DFT results

r²SCAN with HSE06 band edges run on monoclinic Cu2SiS3 (Cc), interstitial H, in the growth that favours it most finished: ΔEf(q = +1) with the Fermi energy at the VBM = 0.92 eV, ΔEf(q = -1) with the Fermi energy at the VBM = 2.81 eV
r²SCAN+U run on triclinic AgF₆Mo (P1̄), (010) facet, top layer F, then 2 F, from the bulk band edges finished: IP = 6.90 eV
HSE06 run on CuP2Se (Pbca), Cl on Se's site finished: (-1/0) CTL above the VBM = 0.55 eV, (-1/0) CTL below the CBM = 0.91 eV
r2SCAN run on MnPt5 (C2/m), (110) surface, ending in Mn over Pt and, on the other side, ending in Pt over Pt, Pt, Pt and Pt finished: surface energy γ̄ (mean of top and bottom surfaces) = 2.00 J m⁻², mean surface stress (fxx + fyy)/2 (tension positive) = 2.2 N/m
DD-RSH-CAM run on M-YTaO4 (C2/c), interstitial Ta (remark: further charges may be stable) finished: (0/+1) CTL above the VBM = 5.27 eV, (0/+1) CTL below the CBM = 1.71 eV, (-1/0) CTL above the VBM = 5.52 eV, (-1/0) CTL below the CBM = 1.46 eV
r²SCAN with HSE06 band edges run on perovskite LaO₃Rh, interstitial hydrogen atom (Hᵢ) finished: (0/+1) CTL above the VBM = 1.76 eV, (0/+1) CTL below the CBM = 0.38 eV, (-1/0) CTL above the VBM = 2.03 eV, (-1/0) CTL below the CBM = 0.10 eV
r²SCAN+rVV10 run on orthorhombic C₇H₇BF₃KO (Pca2₁) finished: layer thickness between outermost atomic planes = 17.15 angstrom, monolayer strain on release from the crystal = 0.0 %, layer-to-layer distance in the crystal = 16.91 angstrom, shortest interatomic distance between layers = 2.41 angstrom
r²SCAN with HSE06 band edges run on monoclinic Li₄O₅Se (C2/c), vacant lithium site (Va_Li), 8f (0.11, 0.17, 0.44), growth conditions giving the lowest defect formation energy (remark: further charges may be stable) finished: ΔEf(q = +1) with the Fermi energy at the VBM = 2.84 eV, ΔEf(q = 0) with the Fermi energy at the VBM = 2.01 eV, ΔEf(q = -1) with the Fermi energy at the VBM = 3.85 eV
HSE06 run on tuite (Ca₃O₈P₂), (0001) facet, top layer Ca, then 3 O, from the bulk band edges finished: IP = 5.61 eV
r2SCAN run on trigonal CoGeMn (P3m1), (101̄2) facet, top layer Co, then Ge and 2 Mn finished: work function φ = 4.53 eV
r²SCAN+rVV10 with HSE06 band edges run on monoclinic Cl₃I (P2₁/c), oxygen replacing chlorine (O_Cl), Wyckoff 4e, x = 0.25, y = 0.75, z = 0.3 finished: unpaired-electron count n_unp at a net charge of +1 = 0.00, unpaired-electron count n_unp at a net charge of 0 = 1, unpaired-electron count n_unp at a net charge of -1 = 0.00
r2SCAN run on cubic AlCo₂Mn (Fm3̄m), (111) facet, top layer Co, then Al finished: work function φ = 4.10 eV
r2SCAN run on pyrite-type PdSb₂, (111) facet, top layer 3 Sb, then 3 Sb finished: work function φ = 4.59 eV
r²SCAN with HSE06 band edges run on monoclinic As₂IrRhTi₂ (Pm), vacant arsenic site (Va_As), Wyckoff site 1b, x = 0.12, y = 0.5, z = 0.88 (remark: further charges may be stable) finished: (0/+1) CTL above the VBM = 0.63 eV, (0/+1) CTL below the CBM = 1.10 eV, (-1/0) CTL above the VBM = 0.88 eV, (-1/0) CTL below the CBM = 0.84 eV, (-2/-1) CTL above the VBM = 0.99 eV, (-2/-1) CTL below the CBM = 0.73 eV
r2SCAN run on Hf₀.₅Zr₀.₅C (Fm3̄m), substitutionally disordered alloy finished: formation enthalpy = -1.04 eV atom⁻¹
r²SCAN+rVV10 with HSE06 band edges run on tetragonal BrOPr (P4/nmm), sulfur replacing bromine (S_Br) finished: photoluminescence linewidth at 300 K for recombination of a conduction-band electron with the defect in charge state 0 = 0.52 eV
r2SCAN run on orthorhombic La₄Pd₃Si (Pmm2), (001) facet, top layer La, then Pd, Pd, La and La and, on the other side, top layer La, then Pd finished: surface energy γ̄ (mean of top and bottom surfaces) = 0.69 J m⁻², mean surface stress (fxx + fyy)/2 (tension positive) = 1.3 N/m
PBE0 run on monoclinic ZrO2 (P21/c), Cl on O's site next to Si on Zr's site (remark: some electrons of Si_Zr(-2) may be the host's own) finished: binding energy Eb for (Cl_O–Si_Zr)⁻¹ from Cl_O⁺¹ + Si_Zr⁻² (positive means attraction) = 1.35 eV
r2SCAN run on La4Mg7Ge6 (C2/m), neutral Ge vacancy, site 4i at 0.35 0 0.47, Ge-rich finished: formation energy before relaxation = 2.86 eV, change in net magnetisation = 0.1 Bohr magnetons
HSE06 run on tetragonal Ba₃S₅Zr (I4/mcm), (110) facet, top layer BaS₂, then Ba₂Zr₂S₄, from the bulk band edges finished: IP = 4.87 eV
HSE06 run on β-Ga2O3 (C2/m), C on O's site next to C on O's site finished: net spin moment at charge +2 = 0 Bohr magnetons, net spin moment at charge +1 = 1 Bohr magnetons, net spin moment at charge -1 = 1 Bohr magnetons, net spin moment at charge -2 = 0 Bohr magnetons
HSE06 run on monoclinic Hf₃N₄ (C2/m), (001) facet, top layer N, then Hf, from the bulk band edges finished: IP = 5.77 eV
HSE06 run on tungstenite (S₂W) (P6₃/mmc), ruthenium replacing tungsten (Ru_W) finished: (0/+1) CTL above the VBM = 0.35 eV, (0/+1) CTL below the CBM = 1.24 eV, (-1/0) CTL above the VBM = 1.41 eV, (-1/0) CTL below the CBM = 0.18 eV
HSE06 run on Ga₁.₂₅Al₀.₇₅Se₃ (Cc), substitutionally disordered alloy finished: calculated bandgap energy = 2.39 eV